rev-vdW-DF2 run on MoO2Cl2* → MoO2Cl* + Cl* on Mo-precovered, Si-terminated Mo3Si(110) (17.7 Mo/nm²), 1.35 nm² cell finished: Mo-Cl distance in the transition state (breaking bond) = 3.08 Å, magnitude of the transition state's imaginary frequency (rigid slab) = 64 cm-1, net Bader charge on the adsorbate in the transition state = -2.26 e, zero-point correction to the forward barrier = -0.01 eV